formula & symmetry & functional & result \\
\hline
AgVTeO6 & P-31c & r2SCAN shifted to the HSE06 gap & computed onset above band gap 0.28 eV; onset of direct absorption at 10 per μm 2.06 eV; direct absorption at 589 nm 14 per μm; efficiency of an ideal solar cell 0.5 μm thick by direct absorption 24.2 % \\
Zn₂Rb₂Se₂S & C2/m & hybrid DFT (HSE06) & computed least direct gap 2.79 eV; computed band gap with spin-orbit coupling 2.77 eV \\
Sm-Ga compound Sm₃Ga & Pm3̄m & DFT (r2SCAN) & volume 27.3 Å³/atom \\
C₃₀H₃₈N₄O₆S₂ & P1̄ & r2SCAN+rVV10 & volume 9.0 Å³/atom \\
Sr2PdZn & R3m & r2SCAN+rVV10 & interband ε2 (3 eV) 3.5; interband ε2 (5 eV) 1.9 \\
Gd(OH)3 & P63/m & DFT (r2SCAN) & mean spins with what they induce (Gd) 7 μB \\
lead(II) hydride (PbH₂) & P4/nmm & r2SCAN+rVV10 & volume 20.0 Å³/atom \\
MoTl₂I₂Cl₄ & C2/m & r2SCAN+U+rVV10 & formation energy -0.94 eV/atom \\
dirhodium trioxide(II) & - & r2SCAN shifted to the HSE06 gap & computed onset above band gap 0.05 eV; onset of direct absorption at 10 per μm 2.98 eV; direct absorption at 589 nm 0.00 per μm; efficiency of an ideal solar cell 0.5 μm thick by direct absorption 10.3 % \\
Sr-Ca-Ag-Bi compound SrCaAgBi & F4̄3m & hybrid DFT (HSE06) & computed band gap 0.15 eV \\
C₂₆H₂₄Br₂CoN₄O₈ & P1̄ & r2SCAN+rVV10 & net magnetic moment 0.05 μB/atom \\
Mg-Pd-Cu compound Mg₅PdCu₄ & P4/mmm & DFT (r2SCAN) & colour CIELAB (L*) 91; colour CIELAB (a*) -3; colour CIELAB (b*) 3; colour CIELAB (C*) 5 \\
BiRe2O6 & C2/c & DFT (r2SCAN) & states at the Fermi level per eV per atom of its element (Bi 6s) 0.003; states at the Fermi level per eV per atom of its element (Bi 6p) 0.074; states at the Fermi level per eV per atom of its element (Re 5d) 0.80; states at the Fermi level per eV per atom of its element (O 2p) 0.088 \\
ScSbO₄ & I4₁md & r2SCAN shifted to the HSE06 gap & refractive index at long wavelengths 1.98; electronic permittivity 3.90; refractive index at 589 nm 2.02; birefringence at long wavelengths 0.089; birefringence at 589 nm 0.091; Abbe number 33 \\
Co-Rh-Ir compound CoRhIr & Imm2 & DFT (r2SCAN) & absorption of a small sphere in water (400 to 700 nm) 7.8 μm²/μm³; absorption of a small sphere in water (700 to 1350 nm) 2.4 μm²/μm³ \\
Ni13Ir3 & Amm2 & DFT (r2SCAN) & log moment slope with log volume 1.70; hydrostatic bulk modulus 232 GPa \\